Computed values

RPBE predicts that MnRh2Lu (Fm-3m) has a magnetization M of 1.1 μ_B/atom.
GGA-PBE gives orthorhombic HfFeSb (Pmc2_1) a magnetization M of 0.0 μ_B/atom.
r2SCAN meta-GGA predicts that Bi2FeAlO6 (R3) (remark: not the ground state) has a magnetization M of 0.5 μ_B/atom.
WC gives cubic MnFe3N (Pm-3m) a magnetization M of 1.8 μ_B/atom.
DFT-LDA gives monoclinic MnFeB8 (P2/m) (sheared by +2.25% between the [100] and [010] axes) a magnetization M of 0.0 μ_B/atom.
GGA-PBEsol predicts that tetragonal Fe2Pt3Pd3 (P4mm) ((001) biaxial strain, ε_∥ = +2.4%, ε_⊥ = 0) has a magnetization M of 1.1 μ_B/atom.
AM05 gives tetragonal CaAgCoAs2 (I-4m2) ((001) in-plane biaxial strain of -1%) a magnetization M of 0.0 μ_B/atom.
DFT-LDA gives tetragonal Sr2MnCoO6 (P4/mmm) ((100) in-plane biaxial strain of -1.6%) a magnetization M of 0.5 μ_B/atom.